DFT results

| Formula | Space group | System | Method | Calculated minimum direct energy gap [eV] |
|---|---|---|---|---|
| BiCs3SbBr9 | P3m1 | applied [11-20]–[1-100] shear of +3.38% | HSE06@PBE | 2.771 |